{"compound": "(101)-oriented alpha-cristobalite SiO2 with a silanol number of 4.9 OH/nm2 (all single silanols)", "system": "reaction O-H* + BCl3 + NMe3 → O-BCl2* + NMe3·HCl (first ligand exchange), calculated in a cell of 1.63 square nanometers", "method": "rev-vdW-DF2//r2SCAN+rVV10", "remark": "not checked against measurements", "energy of co-adsorbing both molecules before reaction, negative if bound [eV]": -2.00, "E(separated products) − E(separated reactants) at the best site found [eV]": -1.35}
{"compound": "amorphous Si3N4 with 4.3 F and 4.3 NH per nm²", "system": "etch step (*N)2(*NH)SiF + HF(g) + HF(g) → (*N)(*NH)SiF2 + *NH + HF(g) (HF breaking the Si-N back bond (to *N), with a second HF as the proton's relay), at the Si that starts bonded to F at 1.59, N at 1.69, N at 1.80 and N at 1.84 Å, whose 1.80 Å bond breaks, 1.16 nm² cell", "method": "r2SCAN+rVV10", "remark": "not checked against measurements; one patch of a glass that a learned potential made; one site of one small amorphous model; the surface is metastable, as it has a lower form", "energy change on co-adsorbing the two unreacted molecules (negative means bound) [eV]": -1.18, "ΔE_r for the most favorable site identified (isolated reactants → isolated products) [eV]": -2.29}